Simulation summary

AlPdCoZr in F-43m was studied in r2SCAN, where its real part of the dielectric constant at a wavelength of 633 nm equals 9.4 and its imaginary part of the dielectric function at 633 nm equals 17.

Within r2SCAN, Al$_{5}$AgLa$_{2}$ in Cmcm is found to have a real part of the dielectric constant at a wavelength of 633 nm of -4.5 and an imaginary part of the dielectric function at 633 nm of 28.